PBEsol on HSE06 geometries gives substitutional Cu on the La site (Cu_La) in hexagonal lanthanum(III) oxide (charge +1, spin 1/2, about C1 symmetry, nucleus: O with 5 La at 2.68 to 2.81 Å and 2 O at 2.92 to 2.98 Å, with the most spin) (remark: a lower, rearranged state exists) an isotropic ¹⁷O hyperfine coupling a of -19.9 MHz, an axial ¹⁷O hyperfine coupling b (A∥ = a + 2b) of -80.5 MHz, a quadrupole coupling eQVzz/h of ¹⁷O of -9.37 MHz and a net spin on the atom (in its Voronoi cell) of 0.574 electrons.